DFT results

Within transition-state theory on RPBE//r2SCAN+rVV10, the reaction F* + H* → HF(g) (recombinative desorption) at an adatom and the nearest rest atom (Si-F and Si-H) on otherwise clean adatom-terminated Si(111)(2×2) (surface supercell of 1.54 nm²) (remark: r2SCAN+rVV10 missed its lab check on barriers) is found to have a decadic logarithm of the kinetic constant for passing over the barrier, k in s⁻¹, at 400 °C of -5.7, a decadic logarithm of the kinetic constant for passing over the barrier, k in s⁻¹, at 600 °C of -1.3, a decadic logarithm of the kinetic constant for passing over the barrier, k in s⁻¹, at 800 °C of 1.5 and a decadic logarithm of the kinetic constant for passing over the barrier, k in s⁻¹, at 1000 °C of 3.4. the gas-phase ion-pair formation e⁻ + CoF(iPr-amd) → Co(iPr-amd)⁺ + F⁻ + e⁻ (iPr-amd: N,N'-diisopropylacetamidinato) was studied in B2GP-PLYP-D3(BJ)//ωB97X-D3(BJ) (remark: not checked against measurements), where its thermochemical threshold at 0 K equals 8.11 eV. C [No. 194] (graphite-type structure, (101̄0)[1̄21̄0] shear, all other stress components relaxed) was studied in optB88-vdW (remark: past the first instability in r2SCAN+rVV10), where its τ_true(γ = 38.5%) equals 102.3 GPa. A vacancy–Hf defect pair (V_O–Hf_La) in hexagonal La₂O₃ (charge +1, on the O site with 6 La at 2.73 Å, atom: Hf with 5 O at 2.04 to 2.20 Å, part of the defect) was studied in PBEsol ΔSCF on r2SCAN geometries (remark: such values missed their lab check, which had only other elements; the frozen core may make Hf's shifts 10 to 20% too large; less sure, as charge may have moved towards the hole), where its Hf 4f BE shift referenced to the hafnium-on-lanthanum defect with charge +1 equals -0.40 eV. An F atom (bonded to N; one of 3 alike) of intact adsorbed NF3 on hydroxylated (1̄11) surface of monoclinic ZrO₂ with 4.5 bridging OH groups per nm² (areal coverage of 0.75 per square nanometer) was studied in r2SCAN ΔSCF on r2SCAN+rVV10 geometries (remark: not checked against measurements; at best metastable, as a reacted form is lower; less sure, as electrons probably drifted into a level that the hole pulls down), where its F 1s XPS chemical shift referenced to the F atom bonded to N in the free NF₃ molecule equals -1.54 eV and its screening contribution to the F 1s binding energy shift with respect to F bound to N in gaseous NF₃ equals -1.96 eV. polar Pca2₁ ZrO₂ containing Mg on 6.25% of cation sites together with compensating O-site vacancies on 3.12% of O sites (in-plane lattice fixed to the polar phase's (001) plane at 0% biaxial strain, most stable orientation of this phase, one Zr₃₀Mg₂O₆₂ special quasirandom structure) was studied in r2SCAN+rVV10 (remark: not checked against measurements; the polar phase is strongly distorted; the best-oriented polar phase is strongly distorted), where its energy relative to the polar o-phase (Pca2_1) film equals -1.9 meV per formula unit. A N–Al defect pair (N_O–Al_In) in bixbyite In₂O₃ (charge +2, spin 1/2, on the In site with 6 O at a mean 2.19 Å, about C1 symmetry, nucleus: In with 5 O at 2.10 to 2.17 Å, 3.04 Å from the atom with the most spin) was studied in DFT-HSE06 (remark: the isotropic part lacks core polarization), where its A_iso(¹¹⁵In) equals -20.9 MHz and its ¹¹⁵In anisotropic HF coupling A_aniso (A∥ = A_iso + 2A_aniso) equals 4.09 MHz. Within r2SCAN with a full core hole, an O atom (neighbours Zn at 2.00 Å (which has 4 O), Zn at 2.00 Å (3 O), Zn at 2.14 Å (4 O), In at 2.22 Å (6 O); 3.25 Å from the defect) at an O vacancy (charge 0; the missing O was bonded to 4 Zn; nearest metals Zn at 1.6 Å, Zn at 1.8 Å, Zn at 1.8 Å, Zn at 2.2 Å and Zn at 2.7 Å) in amorphous In-Zn-O with In:Zn = 1:5 (remark: such values missed their lab check; a learned potential made the glass; it may ionize in a larger cell) is found to have an O K-edge NEXAFS onset shift referenced to the same atom without the defect of -0.07 eV and a centre-of-gravity shift of the O K-edge absorption spectrum with respect to the same atom in the defect-free cell of 0.11 eV.